Calculated properties

Task: estimate the SevenNet-0 (machine-learned potential) result for Ta5Ru [Cmmm, No. 65] (applied [010]–[100] shear of +1.5%).
Answer: ΔE vs. the undeformed cell 0.280 meV atom⁻¹ and τ 0.343 GPa

Task: estimate the r2SCAN+D3(BJ) result for ZrSPo [Pnma, No. 62] (+3% axial strain in the [100] direction).
Answer: ΔE vs. the undeformed cell 6.377 meV atom⁻¹ and uniaxial stress (+ tensile, − compressive) 2.349 GPa

Q: What does r2SCAN+D3(BJ) give for WMoSSe2Te [P3m1, No. 156] (+2% biaxial (0001) strain at constant perpendicular cell length)?
A: The ΔE vs. the undeformed cell is 11.03 meV atom⁻¹ and the half-trace of the in-plane stress tensor (compression negative) is 4.173 GPa.

Q: What does EAM (force field) give for FePd8Cu2 [C2/m, No. 12] (under biaxial strain of -1% in the (001) plane)?
A: The ΔE vs. the undeformed cell is 2.125 meV atom⁻¹ and the half-trace of the in-plane stress tensor (compression negative) is -2.441 GPa.

Task: estimate the MACE-MPA-0 (machine-learned potential) result for Fe5PdNi6 [Cmmm, No. 65] (-3% axial strain in the [100] direction).
Answer: ΔE vs. the undeformed cell 3.955 meV atom⁻¹ and uniaxial stress (+ tensile, − compressive) -3.371 GPa

Task: estimate the PET-OMAD-S+D3(BJ) (machine-learned potential) result for CaZnSiGeN4 [I-4, No. 82] (under biaxial strain of +1% in the (001) plane).
Answer: ΔE vs. the undeformed cell 0.748 meV atom⁻¹ and half-trace of the in-plane stress tensor (compression negative) 1.036 GPa

Q: What does PET-OMat-S (machine-learned potential) give for triiron boride (Fe3B) [I-42m, No. 121] (under biaxial strain of -1.5% in the (001) plane)?
A: The ΔE vs. the undeformed cell is 4.649 meV atom⁻¹ and the half-trace of the in-plane stress tensor (compression negative) is -5.204 GPa.

Task: estimate the PET-MAD-S 1.6+D3(BJ) (machine-learned potential) result for lutetium tantalate (LuTaO4) [Cmc2_1, No. 36] (+2% axial strain in the [001] direction).
Answer: ΔE vs. the undeformed cell 3.252 meV atom⁻¹ and uniaxial stress (+ tensile, − compressive) 4.070 GPa

Task: estimate the SCAN result for wurtzite indium antimonide (-2.4% axial strain in the [0001] direction).
Answer: ΔE vs. the undeformed cell 5.879 meV atom⁻¹ and uniaxial stress (+ tensile, − compressive) -2.026 GPa

Task: estimate the WC result for B2 IrAl [Pm-3m, No. 221] (+1.5% axial strain in the [001] direction).
Answer: ΔE vs. the undeformed cell 1.775 meV atom⁻¹ and uniaxial stress (+ tensile, − compressive) 1.551 GPa

Task: estimate the r²SCAN result for Ga2Al6N6AsP [Cm] (+2% uniaxial strain along [100]).
Answer: ΔE vs. the undeformed cell 4.273 meV atom⁻¹ and uniaxial stress (+ tensile, − compressive) 5.405 GPa

Task: estimate the PBEsol result for Ba3Mg2Cu2Bi4 [P-3m1] (-2% biaxial strain in the (0001) plane).
Answer: ΔE vs. the undeformed cell 7.291 meV atom⁻¹ and half-trace of the in-plane stress tensor (compression negative) -1.694 GPa

Task: estimate the PBEsol result for Sr3GeO [Pnma, No. 62] (+2.4% axial strain in the [010] direction).
Answer: ΔE vs. the undeformed cell 3.616 meV atom⁻¹ and uniaxial stress (+ tensile, − compressive) 1.889 GPa

Task: estimate the PBEsol result for Cs2PoI6 [Fm-3m, No. 225] (+4.5% biaxial (110) strain at constant perpendicular cell length).
Answer: ΔE vs. the undeformed cell 11.86 meV atom⁻¹ and half-trace of the in-plane stress tensor (compression negative) 0.786 GPa

Task: estimate the r2SCAN+D3(BJ) result for SnPt3S3Se5 [Pm, No. 6] (under biaxial strain of -1% in the (001) plane).
Answer: ΔE vs. the undeformed cell 2.348 meV atom⁻¹ and half-trace of the in-plane stress tensor (compression negative) -1.733 GPa

Task: estimate the PET-OMAD-S (machine-learned potential) result for La2AsPO8 [I-4] (+2% uniaxial strain along [100], other dimensions held) (remark: doubtful: the cells may differ in a second way, such as a distortion that only some of them made, so their differences needn't come from the stated change).
Answer: ΔE vs. the undeformed cell -0.507 meV atom⁻¹ and uniaxial stress (+ tensile, − compressive) 2.812 GPa